DFT results

Formula; Space group; System; Functional; Result
AsLaO3; #160; -; MS2; average electron effective mass 1.02 m₀
Al2Cu2SSeTe2; #5; -; HSE06; calculated Eg (direct) 1.804 eV
GeRu2SiY; #107; -; r2SCAN+SOC; average volume per atom 17.1 Å³/atom
AgCl6Ta; #148; at 0.5 GPa; PET-OMAD-S (machine-learned potential); average volume per atom 23.6 Å³/atom